Simulation summary

With PET-OMat-S (machine-learned potential), we obtain for the Pt-Pd compound PtPd5 (P-6m2) (remark: without LO-TO splitting) a highest optical phonon frequency at Γ of 201 cm^-1.
With DFT (PBEsol), we obtain for the gallium aluminum arsenide Ga2AlAs3 (P3m1) (remark: without LO-TO splitting) a highest optical phonon frequency at Γ of 374 cm^-1.
With DFT (r2SCAN), we obtain for Pb2GeSn (P3m1) (remark: without LO-TO splitting) a highest optical phonon frequency at Γ of 175 cm^-1.
Calculations on the barium magnesium thallium chloride BaMgTl2Cl6 (R-3) with DFT (r2SCAN) (remark: without LO-TO splitting) yield a highest optical phonon frequency at Γ of 257 cm^-1.